First-principles data

[DFT (r2SCAN)] ordered In0.5Ga0.5P (space group P3m1), -4.5% (0001) biaxial strain, out-of-plane dimension fixed: energy relative to the unstrained cell = 58.50 meV/atom, mean in-plane stress, positive in tension = -9.971 GPa
[PET-OMat-S (machine-learned potential)] NbTa6C7 (space group Immm), ε_biax = +2% in the (010) plane: energy relative to the unstrained cell = 18.71 meV/atom, mean in-plane stress, positive in tension = 12.67 GPa
[PET-OMAD-S+D3(BJ) (machine-learned potential)] caesium silver antimony chloride double perovskite, ε_biax = +2% in the (110) plane: energy relative to the unstrained cell = 3.210 meV/atom, mean in-plane stress, positive in tension = 0.883 GPa
[EAM (force field)] Ni3Pt2Fe3 (space group Pmmm), ε_biax = -0.5% in the (010) plane: energy relative to the unstrained cell = 0.239 meV/atom, mean in-plane stress, positive in tension = -0.664 GPa
[MACE-MPA-0 (machine-learned potential)] In4P3N (space group P-43m), +1.6% (001) biaxial strain, out-of-plane dimension fixed: energy relative to the unstrained cell = 5.745 meV/atom, mean in-plane stress, positive in tension = 2.414 GPa
[DFT-PBE] Hf2S3O (space group P21), -2.4% (100) biaxial strain, out-of-plane dimension fixed (remark: doubtful): energy relative to the unstrained cell = 15.83 meV/atom
[MACE-MPA-0 (machine-learned potential)] SnSi4C (space group P3m1), ε_biax = +0.8% in the (0001) plane (remark: doubtful: it relaxed to a cell whose proportions differ from the given one's by over 8%): energy relative to the unstrained cell = 0.310 meV/atom, mean in-plane stress, positive in tension = 0.359 GPa
[PET-MAD-S 1.6 (machine-learned potential)] CsCl-type InPd, [001] axis strained uniaxially by -0.5%: energy relative to the unstrained cell = 0.045 meV/atom, uniaxial stress, positive in tension = -0.156 GPa
[DFT-PBE] Y2C2IBr, two-dimensional crystal, -1.5% in-plane uniaxial strain perpendicular to the shortest lattice vector: energy relative to the unstrained cell = 1.185 meV/atom, uniaxial stress, positive in tension = -0.837 N/m
[DFT-PBEsol] CdSiMoO6 (space group P312), +3.6% uniaxial strain along [1-100], other dimensions held: energy relative to the unstrained cell = 12.02 meV/atom, uniaxial stress, positive in tension = 9.664 GPa
[DFT-PBE] Li2ClF (space group P4/mmm), [100] axis strained uniaxially by +1.5%: energy relative to the unstrained cell = 0.461 meV/atom, uniaxial stress, positive in tension = 1.045 GPa
[PET-OMat-S (machine-learned potential)] Zn2AsI (space group R3m), +2% biaxial strain in the (0001) plane: energy relative to the unstrained cell = 6.966 meV/atom, mean in-plane stress, positive in tension = 1.690 GPa
[PET-OMat-S (machine-learned potential)] Al5Cu5Ru2 (space group R3), +2% (0001) biaxial strain, out-of-plane dimension fixed: energy relative to the unstrained cell = 9.308 meV/atom, mean in-plane stress, positive in tension = 5.122 GPa
[SevenNet-l3i5+D3(BJ) (machine-learned potential)] ZrHfPb2O6 (space group P4mm), ε_biax = +0.8% in the (110) plane: energy relative to the unstrained cell = 1.473 meV/atom, mean in-plane stress, positive in tension = 1.972 GPa
[DFT (r2SCAN)] WTiNb2O8 (space group Cm), +1.5% [001] uniaxial strain, lateral dimensions fixed (remark: doubtful): energy relative to the unstrained cell = -6.020 meV/atom
[rigid-ion Morse (force field)] cubic SrTiO3 (space group Pm-3m), +2.4% uniaxial strain along [111], other dimensions held: energy relative to the unstrained cell = 7.012 meV/atom, uniaxial stress, positive in tension = 7.599 GPa